Calculated properties

Crystal  Symmetry  Theory  Number of electrons in occupied 3d states per Sc atom  Sc 3d-band center vs. E_F (occupied states) [eV]  Number of electrons in occupied 4d states per Ru atom  Ru 4d-band center vs. E_F (occupied states) [eV]  Number of electrons in occupied 5d states per Ir atom  Ir 5d-band center vs. E_F (occupied states) [eV]
Sc8RuIr2  C2/m  DFT-r2SCAN  1.9  -1.69  7.6  -2.15  8.1  -2.88